First-principles data

## HoHO (F-43m), electrons
r2SCAN + SOC results
S (600 K, doping 1e+18 cm⁻³): -702 uV/K
S (600 K, doping 1e+19 cm⁻³): -504 uV/K
S (600 K, doping 1e+20 cm⁻³): -310 uV/K
S (600 K, doping 1e+21 cm⁻³): -144 uV/K

## hexagonal ErCuPb (P63mc, No. 186), p-type carriers
r2SCAN + SOC results
remark: The undoped crystal's own electrons and holes change the coefficient by 10 μV/K or more up to 10²⁰ per cm³ at 300 K, up to 10²¹ at 600 K and up to 10²¹ at 900 K, and the second set's often at heavier doping and lower temperature too. Those values, of which some even have their sign reversed, hang on the overlap, and on giving electrons and holes the same relaxation time. r2SCAN can close a real gap. In the DFT code and without spin-orbit coupling, HSE06 gives these bands no gap
S (600 K, doping 1e+18 cm⁻³): -26 uV/K
S (600 K, doping 1e+19 cm⁻³): -26 uV/K
S (600 K, doping 1e+20 cm⁻³): -26 uV/K
S (600 K, doping 1e+21 cm⁻³): 7 uV/K